First-principles data

We ran harmonic transition-state theory on RPBE//rev-vdW-DF2 on the reaction Mo((CH3)3CN)2Cl2* + Zn(C2H5)* → Mo((CH3)3CN)2Cl* + Zn(C2H5)Cl* on Mo(110) (remark: the barrier may be far too high, as the path may not begin at the reactant's lowest pose; only an estimate, as no saddle converged; a reactant or product has no intact minimum) and found that its log10 of the site-normalized forward rate constant in s⁻¹ at unit coverages, 200 °C is -1.6, its log10 of the site-normalized forward rate constant in s⁻¹ at unit coverages, 300 °C is 0.7 and its log10 of the site-normalized forward rate constant in s⁻¹ at unit coverages, 400 °C is 2.3. We ran harmonic transition-state theory on rev-vdW-DF2 on the surface step CHCHC(O)CHCCHC* + O* → CCHC(O)CHCCHC* + OH* on the (0001) face of ruthenium (remark: this method missed its lab check on barriers) and found that its log10 of the site-normalized forward rate constant in s⁻¹ at unit coverages, 200 °C is -0.9, its log10 of the site-normalized forward rate constant in s⁻¹ at unit coverages, 300 °C is 1.6, its log10 of the site-normalized forward rate constant in s⁻¹ at unit coverages, 400 °C is 3.4 and its log₁₀(k_−1/s⁻¹), reverse step, per site with θ = 1 for each reacting adsorbate, T = 300 °C is 4.5.